{"compound": "KBiO2", "space_group": "C2/c", "method": "r2SCAN meta-GGA", "enthalpy of formation [eV/atom]": -1.50}
{"compound": "TmAuAl2", "space_group": "Cmcm", "system": "(100)-oriented surface", "method": "r2SCAN meta-GGA", "E_vac − EF [eV]": 4.18}
{"compound": "NiSc7Br12", "space_group": "R-3", "method": "r2SCAN+rVV10, with faces that a learned potential relaxed and DFT didn't", "5 nm particle formation energy from slabs optimized with a machine learning potential rather than DFT [eV/atom]": -1.627}
{"compound": "Na2ZnGeO4", "space_group": "Pc", "method": "the study of doping limits (r2SCAN, against HSE06's band edges)", "n-type Fermi-level pinning position below the conduction band edge [eV]": -0.18, "p-type Fermi level limit above Ev [eV]": 1.56}
{"compound": "Cd5TeS4", "space_group": "P3m1", "method": "r2SCAN+rVV10", "ECS flatness": 1, "average surface energy γ_avg of the Wulff particle [J/m2]": 0.515, "E_form (5 nm NP) [eV/atom]": -0.576}
{"compound": "ErNiGe", "space_group": "Pnma", "system": "(201)-oriented surface, spin polarisation off", "method": "r2SCAN meta-GGA", "E_vac − EF [eV]": 3.56}
{"compound": "Sr4Sn4O11", "space_group": "P1", "system": "neutral O vacancy, O-rich conditions", "method": "r2SCAN meta-GGA", "energy of formation [eV]": 3.33}
{"compound": "TiTa3N4", "space_group": "Pm-3m", "system": "(100) surface", "method": "r2SCAN meta-GGA", "E_surf [J/m2]": 1.25}
{"compound": "Ba2In2O5 (barium indate)", "space_group": "Ima2", "method": "the Wannier-Mott model (on r2SCAN's masses and permittivity)", "remark": "by the Wannier-Mott model", "theoretical exciton binding energy Eb accounted for in the optical band gap [eV]": 0.16}
{"compound": "CuInTeS", "space_group": "Cc", "method": "HSE06 hybrid DFT", "theoretical band gap [eV]": 1.09}
{"compound": "Ca5Ga2N4", "space_group": "Cmce", "system": "(100)-oriented surface", "method": "r2SCAN meta-GGA", "remark": "on (100), nearest to Ca and Ga", "r2SCAN final-state (FS) energy of H2 split into neighbouring adsorbates [eV]": -1.45}
{"compound": "MgPt2Ga2", "space_group": "P-3m1", "method": "r2SCAN meta-GGA", "ρ [g/cm³]": 10.91, "formation energy ΔEcp relative to the most competing phases [meV per atom]": 8, "cohesive energy per atom [eV/atom]": 4.49, "DOS at EF [per eV per atom]": 0.31}